First-principles data

Q: What does r2SCAN give for Na4UO5 (I4/m)?
A: The elastic constant C16 is -5.7 GPa.

Task: estimate the r2SCAN result for CoGe2 (C2/m).
Answer: elastic constant C46 2.8 GPa

Q: What does r2SCAN+rVV10 give for C32H20Co2N2O8 (C2/m)?
A: The elastic constant C44 is 5.1 GPa, the elastic constant C55 is 22.5 GPa, the elastic constant C66 is 4.4 GPa, the elastic constant C15 is -1.3 GPa, the elastic constant C25 is -6.4 GPa and the elastic constant C35 is 12.5 GPa.

Q: What does r2SCAN give for WPd2Pt3 (Cmmm)?
A: The elastic constant C11 is 345 GPa, the elastic constant C12 is 210 GPa, the elastic constant C13 is 203 GPa, the elastic constant C22 is 357 GPa, the elastic constant C23 is 205 GPa and the elastic constant C33 is 362 GPa.

Q: What does r2SCAN give for Cu2Zn3(AsO4)4 (P1)?
A: The elastic constant C11 is 85.9 GPa, the elastic constant C12 is 21.9 GPa, the elastic constant C13 is 39.2 GPa, the elastic constant C22 is 62.2 GPa, the elastic constant C23 is 37.9 GPa and the elastic constant C33 is 155 GPa.

Task: estimate the r2SCAN result for VMn2Rh (P4/mmm).
Answer: elastic constant C11 266 GPa, elastic constant C12 68.8 GPa, elastic constant C13 104 GPa, elastic constant C33 242 GPa, elastic constant C44 109 GPa and elastic constant C66 67.0 GPa

Task: estimate the r2SCAN result for Zr3Au4Zn2 (C2/m).
Answer: elastic constant C11 197 GPa, elastic constant C12 105 GPa, elastic constant C13 117 GPa, elastic constant C22 264 GPa, elastic constant C23 95.8 GPa and elastic constant C33 177 GPa

Task: estimate the r2SCAN result for NbCo3 (R-3m).
Answer: elastic constant C11 358 GPa, elastic constant C12 221 GPa, elastic constant C13 137 GPa, elastic constant C33 438 GPa, elastic constant C44 75.3 GPa and elastic constant C14 -43.6 GPa

Task: estimate the r2SCAN+rVV10 result for W3MoTe6Se2 (P-6m2).
Answer: elastic constant C11 151 GPa, elastic constant C12 29.5 GPa, elastic constant C13 11.4 GPa, elastic constant C33 45.7 GPa and elastic constant C44 17.9 GPa

Task: estimate the r2SCAN+U result for Zn2MnNbO6 (P1).
Answer: elastic constant C24 23.9 GPa, elastic constant C25 -5.8 GPa, elastic constant C26 14.0 GPa, elastic constant C34 22.9 GPa, elastic constant C35 -14.6 GPa and elastic constant C36 2.7 GPa

Task: estimate the r2SCAN result for TiPd3In (C2/c).
Answer: elastic constant C44 45.4 GPa, elastic constant C55 33.5 GPa, elastic constant C66 57.5 GPa, elastic constant C15 16.3 GPa, elastic constant C25 -26.5 GPa and elastic constant C35 -8.3 GPa

Q: What does r2SCAN give for PdAuF5 (P-1)?
A: The elastic constant C11 is 150 GPa, the elastic constant C12 is 12.7 GPa, the elastic constant C13 is 23.4 GPa, the elastic constant C22 is 38.7 GPa, the elastic constant C23 is 29.9 GPa and the elastic constant C33 is 62.2 GPa.

Task: estimate the r2SCAN+rVV10 result for Ag2HgGeTeSe3 (Cm).
Answer: elastic constant C44 18.9 GPa, elastic constant C55 16.2 GPa, elastic constant C66 7.1 GPa, elastic constant C15 3.2 GPa, elastic constant C25 4.2 GPa and elastic constant C35 3.0 GPa

Task: estimate the r2SCAN result for Sn3(PO4)2 (P21/c).
Answer: elastic constant C46 -0.9 GPa

Q: What does r2SCAN give for Ba3AlSn3 (C2/m)?
A: The elastic constant C46 is 0.4 GPa.

Task: estimate the r2SCAN+U result for NiVO4 (C2/m).
Answer: elastic constant C44 45.5 GPa, elastic constant C55 58.0 GPa, elastic constant C66 62.9 GPa, elastic constant C15 3.5 GPa, elastic constant C25 -7.8 GPa and elastic constant C35 0.1 GPa

Task: estimate the r2SCAN result for Ba3Ge5 (Cmcm).
Answer: elastic constant C44 24.1 GPa, elastic constant C55 28.5 GPa and elastic constant C66 23.0 GPa

Q: What does r2SCAN give for Ca2Rh3Si5 (C2/c)?
A: The elastic constant C11 is 239 GPa, the elastic constant C12 is 83.9 GPa, the elastic constant C13 is 91.6 GPa, the elastic constant C22 is 220 GPa, the elastic constant C23 is 114 GPa and the elastic constant C33 is 184 GPa.

Q: What does r2SCAN+rVV10 give for Ag2AsSe5 (P1)?
A: The elastic constant C44 is 9.9 GPa, the elastic constant C55 is 6.4 GPa, the elastic constant C66 is 8.9 GPa, the elastic constant C14 is 2.3 GPa, the elastic constant C15 is 0.8 GPa and the elastic constant C16 is 5.5 GPa.

Task: estimate the r2SCAN result for Zr2IrZn (Amm2).
Answer: elastic constant C11 226 GPa, elastic constant C12 151 GPa, elastic constant C13 112 GPa, elastic constant C22 177 GPa, elastic constant C23 96.3 GPa and elastic constant C33 248 GPa

Q: What does r2SCAN give for MgIrP (P21/c)?
A: The elastic constant C46 is 7.9 GPa.

Task: estimate the r2SCAN+U result for Mg2ScWO6 (P1).
Answer: elastic constant C44 91.7 GPa, elastic constant C55 88.2 GPa, elastic constant C66 88.2 GPa, elastic constant C14 1.1 GPa, elastic constant C15 -5.1 GPa and elastic constant C16 3.0 GPa

Q: What does r2SCAN+rVV10 give for BiAuSe2 (R-3m)?
A: The elastic constant C11 is 46.0 GPa, the elastic constant C12 is 29.0 GPa, the elastic constant C13 is 52.1 GPa, the elastic constant C33 is 151 GPa, the elastic constant C44 is 0.7 GPa and the elastic constant C14 is 2.7 GPa.

Q: What does r2SCAN give for SrMgAl3 (I-4m2)?
A: The elastic constant C11 is 93.0 GPa, the elastic constant C12 is 29.9 GPa, the elastic constant C13 is 25.7 GPa, the elastic constant C33 is 115 GPa, the elastic constant C44 is 49.0 GPa and the elastic constant C66 is 38.7 GPa.